Calculated properties

1. fivefold site of CrF3(01-12), reaction CrCl* + F* + SiCl4(g) → CrCl2* + SiFCl3(g) at a top Cr atom (originally bonded to 5 F), 1.27 nm^2 surface supercell: ωB97M-V//r2SCAN+rVV10 (remark: not checked against measurements; a state may be metastable) ΔE_uptake of the ligand -0.29 eV
2. oxygen vacancy with incorporated nitrogen near the interface between amorphous Al2O3 and the amorphous InGaZnO4 beneath it, 6.6 Å into the a-InGaZnO4 from interface 2: HISS (remark: one site in one model; a metastable level in HSE06; the glass itself may hold the carrier; the defect moves or rebonds away from this site; includes a wider rearrangement of the stack; an unsure charge correction; its depth differs with its charge; the same calculation in HSE06 missed its lab check) thermodynamic charge-state transition energy (+3/+2) measured from the valence band top of amorphous InGaZnO4 2.94 eV